CaTi(BO3)2 (R-3)
functional: Meep, on r2SCAN with the gap of HSE06
efficiency of one zone of a flat lens at a wavelength of 532 nm: 21.9 %